Simulation summary

r2SCAN meta-GGA predicts that Pt replacing Si (Pt_Si) in Fe5B2Si (I4/mcm, #140) (on 1 of 4 sublattice sites) has a substitution energy E_sub of 1.88 eV. r2SCAN+SOC predicts that I substituting for Te (site 1 of 2) in NbMo3Se6Te2 (P3m1) (1 in 8) (remark: doubtful: it includes the strain energy of another functional's geometry) has a substitution energy E_sub of 1.04 eV. MACE-MPA-0+D3(BJ) (machine-learned potential) predicts that Fe replacing Ru (Fe_Ru) in C54 RuAl2 (on 1 of 16 sublattice sites) has a substitution energy E_sub of 1.14 eV. HSE06 hybrid DFT gives In substituting for Pb in PbClBr (Pnma) (1 in 8) a substitution energy E_sub of 1.24 eV. r2SCAN+D4 predicts that Ga replacing Cd (Ga_Cd) in Cs2CdI4 (P2_1/m, #11) (on 1 of 4 sublattice sites) (remark: doubtful: it includes the strain energy of another functional's geometry) has a substitution energy E_sub of 1.33 eV. r2SCAN+rVV10 predicts that Ni replacing Al (Ni_Al) in Rh2O3(II)-type Al2O3 (on 1 of 16 sublattice sites) has a substitution energy E_sub of 5.82 eV. DFT-LDA predicts that Na replacing Li (Na_Li) in LiBaSb (P6_3/mmc, #194) (on 1 of 8 sublattice sites) has a substitution energy E_sub of 0.51 eV. PET-MAD-S 1.6 (machine-learned potential) gives a substitutional vanadium atom in hexagonal close-packed Ru (on 1 of 36 sublattice sites) a substitution energy E_sub of -0.76 eV.